First-principles data

formula & case & theory & V/N [A^3/atom] \\
\hline
famatinite Ga3InAs4 & at a pressure of 3 GPa & DFT-PBEsol & 23 \\